Simulation summary

Ge(110), with one H on each top Ge atom, etch step (*Ge)(*GeH)GeCl2 + HCl(g) → (*Ge)GeCl3 + *GeH2 (HCl breaking the Ge-Ge chain bond; once the site has reacted with 1 HCl), 1.36 nm² cell / r2SCAN+rVV10 (remark: other bonds change too; the saddle covers only a later part of the step) / Ge-Cl distance at the transition state (a bond that the reaction forms) 2.60 Å / Ge-H distance at the transition state (a bond that the reaction forms) 1.97 Å / scissile Cl–H bond length in the transition structure 1.42 Å / TS bond distance of the Ge–Ge bond cleaved in the reaction 4.44 Å